Simulation summary

With DFT (PBE), we obtain for TiMoN (space group I41md) an electronic density of states near the Fermi level (within about 0.2 eV) of 0.814 states/eV per atom.

With AM05, we obtain for hcp Mo an electronic density of states near the Fermi level (within about 0.2 eV) of 1.275 states/eV per atom, a Fermi velocity averaged over the Fermi surface of 5.265 10⁵ m/s and an energy relative to bcc of 456.6 meV per atom.